First-principles data

GW (G₀W₀@r2SCAN) run on Sc2TeSe2 in Immm finished: calculated least direct gap = 2.40 eV, quasiparticle weight at valence top = 0.77, quasiparticle weight at conduction bottom = 0.73, calculated band gap with spin-orbit coupling = 1.62 eV, calculated least direct gap with spin-orbit coupling = 2.33 eV